DFT results

With HSE06, we obtain for ordered In0.4Ga0.6P0.4Sb0.6 (010) (#8) (8.5 Å thick film) a surface formation energy of 0.49 J m-2.